Calculated properties

| Crystal | Symmetry | System | Method | Remark | Formation energy [eV/atom] | expt. |
|---|---|---|---|---|---|---|
| ordered Sn<sub>0.5</sub>Si<sub>2.5</sub>C | Pmm2 | - | PET-OMat-S (machine-learned potential) | - | 0.5 | - |
| ordered WS<sub>1.5</sub>Te<sub>0.5</sub> | P2/m | - | BEEF-vdW | - | -0.6 | - |
| Mo5 V3 | P4/mmm | - | r2SCAN | - | -0.1 | - |
| Co2 Mn1 Ni5 | Fmm2 | - | MACE-MPA-0 (machine-learned potential) | - | 0.0 | - |
| Cd1 Se5 Sn4 | I4/mmm | - | PBEsol | - | -0.4 | - |
| monoclinic AgCNS | - | - | HSE06 | - | 0.2 | formation enthalpy = 21 kcal/mol (thiocyanate, 298 K) |
| C3 Ir1 N1 P2 Sr3 | Pm | - | r2SCAN | - | -0.5 | - |
| Fe2 Ir3 Ni2 | Cmcm | - | PET-OMat-S (machine-learned potential) | - | 0.0 | - |
| TaNb3Mo | P-1 | - | PBEsol | - | -0.1 | - |
| Al1 Ga1 In6 O8 Pt1 | F-43m | - | PBEsol | - | -1.6 | - |
| Ni3 Zr5 | P-4m2 | - | SevenNet-0 (machine-learned potential) | - | -0.1 | - |
| melilite-type Sr<sub>2</sub>CuSi<sub>2</sub>O<sub>7</sub> | - | - | LDA | doubtful: it includes the strain energy of another functional's geometry | -2.9 | - |
| SrGa4O7 | C2/c | - | r2SCAN | - | -2.3 | - |
| Hf5 Ru4 Zn1 | P4/mmm | - | PBEsol | - | -0.6 | - |
| Br6 La1 Pu1 | P-3 | - | r2SCAN | doubtful: it includes the strain energy of another functional's geometry | -2.2 | - |
| Cu1 Ge2 Zr6 | P-62m | - | PBEsol | - | -0.5 | - |
| Mo2 S5 Se1 Ti1 | Cm | - | r²SCAN+D3(BJ) | - | -1.1 | - |
| NbVC | Pnma | - | vdW-DF3-opt2 | doubtful: it includes the strain energy of another functional's geometry | -0.5 | - |
| ordered Hf<sub>0.5</sub>Ti<sub>0.5</sub>Ge<sub>2</sub> | C2/m | - | r2SCAN | doubtful: it includes the strain energy of another functional's geometry | -0.2 | - |
| Au8 Mg2 Pd1 | C2/m | - | PET-OMAD-S (machine-learned potential) | - | -0.3 | - |
| S10 Sn2 Ti2 Zr1 | C2/m | two-dimensional crystal, 1 layer | HSE06+D3(BJ) | doubtful: it includes the strain energy of another functional's geometry | -1.1 | - |
| Br5 Cs2 Tl3 | C2/m | - | HSE06 | - | -1.4 | - |
| As3 Ba3 In2 P1 | Cm | - | LDA | doubtful: it includes the strain energy of another functional's geometry | -0.9 | - |
| Ba1 Br2 Mg1 S2 Sr1 | Cmcm | - | HSE06 | - | -2.1 | - |
| willemite-type zinc germanate | - | - | LDA | doubtful: it includes the strain energy of another functional's geometry | -1.9 | - |
| Cu1 Hf3 Pd2 Zn3 | P-62m | - | r2SCAN | - | -0.5 | - |
| PtSn2V2Se10 | Cm | sheet, 1 layer | rVV10 | not the ground state; doubtful | -0.3 | - |
| CuAg3Ga2Al2Te8 | C2 | - | HSE06 | - | -0.4 | - |
| Ir1 O4 Ti1 | Pmn2<sub>1</sub> | - | PBEsol | - | -2.0 | - |
| TaNbC2 | P4/nmm | - | r2SCAN | - | -0.7 | - |
| Cu1 Pd1 Sc1 | Cmcm | - | PBEsol | - | -0.6 | - |
| ordered InTe<sub>0.5</sub>Se<sub>0.5</sub> | P6<sub>3</sub>mc | two-dimensional crystal, 1 layer | r²SCAN+D3(BJ) | - | -0.5 | - |